First-principles data

Formula & Case & Method & Remark & Diagonal element of the isotropic on-site force-constant matrix of Ce [eV/Å²] \\
\hline
cubic diamond (C) & cerium substitutional (CeC), neutral charge state & HSE06 hybrid DFT & from a small supercell, whose images affect the defect strongly & 35.0 \\